HISS gives V_C near the SiO2/4H-SiC(1-100) interface (5.6 Å into the 4H-SiC from interface 2, at a site bonded to 4 Si) (remark: one site in one model; shallow levels aren't counted) a favored charge state with the Fermi energy at the 4H-SiC VBM of 2 e and a q at E_F = E_CBM (4H-SiC) of -2 e.